formula & theory & interfacial distance [angstrom] \\
\hline
TiAl(101) on NiGe(111) (MnP structure) & r²SCAN+rVV10 & 2.02 \\
Sn(100) on SrF2(111) & r²SCAN+rVV10 & 2.84 \\
TiAl(101) on tetragonal zirconia-type ZrO2(101) & r²SCAN+rVV10 & 1.20 \\
Ni(111) on V2O5(001) & r²SCAN+rVV10 & 1.23 \\
Al3Sc(111) on Pt2Si(101) & r²SCAN+rVV10 & 1.35 \\
Al(111) on Pd2Si(10−11) (Fe2P structure) & r²SCAN+rVV10 & 1.63 \\
Pt(111) on Ti-ended PbTiO3(100) (tetragonal perovskite structure) & r²SCAN+rVV10 & 2.21 \\
Rh(111) on C-ended WC(0001) & r²SCAN+rVV10 & 1.50 \\
RuAl(110) on zinc blende-type BN(110) & r²SCAN+rVV10 & 1.91 \\
Ir(001) on B-ended YB2(0001) & r²SCAN+rVV10 & 1.46 \\
Os(0001) on BeO(11−20) & r²SCAN+rVV10 & 2.21 \\
TiN(001) on Sr-ended SrHfO3(010) (orthorhombic perovskite structure) & r²SCAN+rVV10 & 2.32 \\
Au(001) on TiO2-ended SrTiO3(001) & r²SCAN+rVV10 & 2.47 \\
Sb(0001) on TiO2-ended BaTiO3(001) (cubic perovskite structure) & r²SCAN+rVV10 & 2.28 \\
Al3Sc(111) on SrHfO3(001) & r²SCAN+rVV10 & 1.58 \\
W(110) on BN(0001) (layered boron nitride structure) & r²SCAN+rVV10 & 1.98 \\